formula; space group; method; a-axis electron effective mass [m0]; electron m* (∥ c) [m0]
Ba6Mn5O16; Cmce; r²SCAN+U; 12; 32